Calculated properties

DFT-HSE06 run on orthorhombic BiSbSe3 [Pnma], (1 0 3) slab, Se-terminated, with Se, Se, BiSb (out of BiSbSe) and BiSbSe beneath, from the bulk band edges finished: electron affinity = 4.17 eV
r2SCAN+rVV10 with HSE06 band edges run on monoclinic Cu2HgSnTe2Se2 [C2], Mg_Cu center, at the chemical potential limit most favorable to the defect finished: formation energy with Fermi level in mid gap = 0.53 eV
r2SCAN+rVV10 run on CdZnSn2As4 [I-4], (101) surface, ending in half a plane of As over Cd, from the bulk band edges finished: electron affinity = 4.51 eV
DFT-r2SCAN run on rhombohedral Sc2TeS [R3m], (01-12) slab, Sc-terminated, with S, Sc and Te beneath finished: work function = 2.67 eV
DFT-r2SCAN run on tetragonal NdHO [P4/nmm], (2 0 1) slab, H3O3-terminated, with HO beneath (remark: 4f levels left out) finished: computed gap at face = 2.35 eV
DFT-r2SCAN run on Nb5Si3B [P63/mcm], (10-11) surface, ending in half a plane of Nb2B over NbSi finished: surface energy = 2.61 J/m²
DFT-r2SCAN run on orthorhombic Sm(SeO3)Cl [Pnma], (0 0 1) slab, OCl-terminated, with Se beneath (remark: 4f levels left out) finished: filled surface states above valence top = 0.72 eV, tensile surface stress averaged over directions = 0.8 N/m
DFT-r2SCAN run on wurtzite GaN, S_N-F_i associate (remark: F_i can rearrange into a lower defect) finished: binding energy (positive if they attract) (S_N(+1) + F_i(-1) → S_N–F_i(0)) = 0.59 eV
DFT-HSE06 run on double perovskite Ba2LuSbO6, (1 0 0) slab, O-terminated, with 2 Ba beneath, from the bulk band edges finished: electron affinity = -0.44 eV
r2SCAN+rVV10 run on triclinic K3Os(SO2)(CN)4·H2O [P-1], (1 0 0) slab, terminated by a half-occupied layer of K, with H beneath finished: surface energy = 0.34 J/m²
r2SCAN+rVV10 with HSE06 band edges run on P2N6H10S [P21/c], N vacancy, site 4e at 0.17 0.62 0.68, in equilibrium with the phases into which the crystal would decompose (remark: further charges may be stable) finished: formation energy with Fermi level at valence band top (charge +1) = -0.50 eV, formation energy with Fermi level at valence band top (charge 0) = 1.82 eV, formation energy with Fermi level at valence band top (charge -1) = 4.91 eV
PBE0 run on monoclinic HfO2 [P21/c], C_O-F_i associate (remark: C_O–F_i(+5) can rearrange into a lower defect; C_O–F_i(+5) may not be converged; C_O–F_i(+4) can rearrange into a lower defect; C_O–F_i can rearrange into a lower defect) finished: transition level above valence band (+5/+4) = 1.75 eV